Calculated properties

single-layer SnSe2 in contact with PtTe2 was studied in r2SCAN+rVV10, where its unrelaxed work of separation W_sep equals 0.285 J/m^2, its out-of-plane spacing between the 2D layer and the electrode equals 3.41 Å, its contact work function equals 4.38 eV and its change in vacuum level upon adsorption of the 2D material equals 0.842 eV.
Within r2SCAN+rVV10, single-layer WSe2 in contact with Sb (01-12) is found to have an unrelaxed work of separation W_sep of 0.342 J/m^2, an out-of-plane spacing between the 2D layer and the electrode of 3.48 Å, a contact work function of 4.18 eV and a change in vacuum level upon adsorption of the 2D material of 0.0362 eV.
Within r2SCAN+rVV10, single-layer antimonene in contact with HfN (100) is found to have an unrelaxed work of separation W_sep of 1.74 J/m^2, an out-of-plane spacing between the 2D layer and the electrode of 2.96 Å, a contact work function of 2.30 eV and a change in vacuum level upon adsorption of the 2D material of 1.61 eV.
Within r2SCAN+rVV10, single-layer phosphorene in contact with RuO2 (110) (remark: the sheet didn't stay whole) is found to have an unrelaxed work of separation W_sep of 1.87 J/m^2, an out-of-plane spacing between the 2D layer and the electrode of 1.57 Å, a contact work function of 5.46 eV and a change in vacuum level upon adsorption of the 2D material of -1.09 eV.
Within r2SCAN+rVV10, monolayer SnO on NbS2 is found to have an unrelaxed work of separation W_sep of 0.279 J/m^2, an out-of-plane spacing between the 2D layer and the electrode of 3.32 Å, a contact work function of 6.30 eV and a change in vacuum level upon adsorption of the 2D material of -0.925 eV.
single-layer SnO in contact with Ca2N was studied in r2SCAN+rVV10 (remark: the sheet didn't stay whole), where its unrelaxed work of separation W_sep equals 1.55 J/m^2, its out-of-plane spacing between the 2D layer and the electrode equals 2.93 Å, its contact work function equals 3.57 eV and its change in vacuum level upon adsorption of the 2D material equals 0.112 eV.
single-layer WSe2 in contact with HfN (100) was studied in r2SCAN+rVV10, where its unrelaxed work of separation W_sep equals 1.13 J/m^2, its out-of-plane spacing between the 2D layer and the electrode equals 2.95 Å, its contact work function equals 2.28 eV and its change in vacuum level upon adsorption of the 2D material equals 1.76 eV.
Within r2SCAN+rVV10, single-layer HfS2 in contact with ZrTe2 is found to have an unrelaxed work of separation W_sep of 0.233 J/m^2, an out-of-plane spacing between the 2D layer and the electrode of 3.47 Å, a contact work function of 5.03 eV and a change in vacuum level upon adsorption of the 2D material of 0.149 eV.